| crystal | symmetry | case | method | remark | result |
|---|---|---|---|---|---|
| hafnon (HfSiO4) | - | F(O)–N(O) pair, in its lowest form at each charge | HSE06 | the pair may not be bound; not checked against measurements | relaxation volume ΔV_rel of the +2 charge state, Fermi energy at the valence band edge 3.8 Å³; Ω_rel for q = +2 with EF at the conduction-band minimum 11.7 Å³; gradient of formation energy against tensile biaxial strain, (001) plane, charge +2, p-type limit (EF at VBM) -11 meV/%; strain derivative of the defect formation energy for uniaxial stress along [100] (tensile strain positive), charge state +2, EF at the VBM, minimum over defect orientations -17 meV/%; strain coefficient of the formation energy (tension positive) for uniaxial loading along [100] with free lateral relaxation, most positive over orientations, charge +2, Fermi level at EV 6 meV/% |
| hfac adsorbed on Ir(100) | - | hfac: hexafluoroacetylacetonate | RPBE//rev-vdW-DF2 | the same calculation in rev-vdW-DF2 missed its lab check | E_form using H2O, CH4, HF and H2 gases as references 11.25 eV |
| sapphire (Al2O3) | - | Au(Al) center, net spin 0 μB at charge +2 and 1 μB at charge +1 | r²SCAN | such values missed their lab check | reorganization energy in charge state +2, from the optimized geometry of charge state +1 1.12 eV; HR factor, q = +2, starting at the q = +1 geometry 17; effective harmonic phonon energy of the q = +2 potential energy curve in the +2/+1 configuration coordinate diagram 57 meV; reorganization energy in charge state +1, from the optimized geometry of charge state +2 1.27 eV; HR factor, q = +1, starting at the q = +2 geometry 20; effective harmonic phonon energy of the q = +1 potential energy curve in the +2/+1 configuration coordinate diagram 55 meV |
| polar orthorhombic (Pca21) HfO2 with Se on 6.25% of the anion sites | - | stress-free, Hf32O60Se4 cell, single domain, axis 1 the long one and 3 along the polarization as counted from fluorite | r²SCAN | not checked against measurements | d33 -3.9 pm/V; d31 -3.2 pm/V; d32 1.1 pm/V; d15 -1.4 pm/V; d24 6.3 pm/V; thin-film piezoelectric coefficient d33,f along c, substrate-clamped -4.45 pm/V |
| MoP | #187 | unsupported Ø 1.18 nm nanowire with [0001] axial orientation, made, 24 atoms per repeat, as Mo12P12, 300 K, current along the wire | RPBE on rescaled r²SCAN geometries | not checked against measurements; functionals differ widely on its moments | ballistic conductance G with a rigid -0.2 eV shift of the Fermi level 10.7 G₀; ballistic conductance G with a rigid +0.1 eV shift of the Fermi level 9.17 G₀; ballistic conductance G with a rigid +0.2 eV shift of the Fermi level 9.83 G₀ |
| magnesium at the Σ5 (310)[001] symmetric tilt grain boundary in bcc tungsten | - | one solute atom per 0.79 nm² | r²SCAN | only its sign was checked against measurements | Rice-Wang embrittlement energy per solute atom, signed negative for embrittlers and positive for cohesion enhancers, solute at its lowest-energy site on either fracture surface -2.57 eV; change in work of separation per unit area (solute at its most stable site on either fracture surface) -0.52 J/m² |
| WSe2 | - | knocked-on tungsten atom, 2H polytype, bonded to 6 Se, 150-atom cell at 0 K, at r2SCAN+rVV10's lattice, kicked about 3° off [10-10], 65° from pointing at a bonded neighbour, on a line that passes 1.5 Å from the W atom 2.9 Å ahead | r²SCAN molecular dynamics | not checked against measurements | minimum recoil energy to leave any persistent lattice defect 28.4 eV; minimum recoil energy to create a vacancy–interstitial pair of either the recoiling atom or another atom 28.4 eV |
| Ru(0001) (clean) | - | gain peak (mostly the umbrella of CH3 bonded to Ru and Si) in the infrared difference spectrum (after less before, reacting groups only, field normal to the surface, 20 cm-1 line width) of the step SiHMe3 → SiMe3* + H*, 1.0 nm² cell | r²SCAN+rVV10 | such values missed their lab check in r2SCAN+rVV10; the product may have lower forms | harmonic vibrational wavenumber ν̃ 1305 cm⁻¹ |